Calculated properties

Formula, Symmetry, Case, expt., Functional, Remark, Mean electron effective mass [electron masses]
CsCdCoH₆, "P312, trigonal", -, -, LDA, -, 0.96
Hg₂Zn₅S₇, "I4̄m2, tetragonal", -2% biaxial strain in the (001) plane, -, PBEsol, -, 0.13
FrK2Cu3Sb2, R-3m, -, -, r2SCAN, doubtful, 0.35
Ca3Ni2O6, R-3c, -, -, PBEsol, doubtful, 2.18
SiC, "P3m1, trigonal", +1% uniaxial strain along [1-100], unstrained SiC (phase not stated): electron mass = 0.6 m_e (mean value), mBJ, -, 0.39
C4H15B11Br6Sn, P-1, -, -, rVV10, -, 0.92
CsKPdSi2, P-6m2, -, -, LMBJ, -, 0.41
C₆H₁₈SSi₂, "C2/c, monoclinic", -, -, HSE06+D3, -, 0.55